Computed values

## α-cristobalite SiO2(101) with 4.9 Si-CH3 per nm², band of the symmetric C-H stretch of CH3 bonded to Si (8 modes per cell), A$_{cell}$ = 1.6 nm²
GGA-PBEsol results
remark: not checked against measurements
out-of-plane IR intensity per cell: 4.9 km/mol